{"formula": "silicon-I", "case": "H(i)–Ag(Si) complex, charge 0, spin 1, about C3v symmetry, nucleus: Ag with 1 H at 1.96 Å and 3 Si at 2.43 to 2.44 Å, part of the defect, 2.43 Å from the atom with the most spin", "xc": "DD-PBE0 on HSE06 geometries", "remark": "transition-metal guests' couplings missed their lab check; not fully relaxed; the orbital term is left out, and may be large", "axial ¹⁰⁷Ag hyperfine coupling b (A∥ = a + 2b) [MHz]": 9.59}